Computed values

SrCuMnAs2(1 0 0) (space group I-4m2), 6.0 Å slab by DFT (PBEsol) => work function Φ 3.86 eV
Ga2AlAsSb2 (space group P3m1) by DFT (PBE) => B_0 51 GPa
cubic zinc monoselenide by PBE+D3(BJ) => calculated largest energy gap near the Fermi level 1.371 eV, calculated HOMO-LUMO gap 1.371 eV; vs experiment: band gap 2.67 eV (300 K, direct)
BiSbTe3 (space group R3m), sheet, 3 layers thick by r²SCAN+rVV10 (remark: doubtful) => E_vac − E_VBM 4.91 eV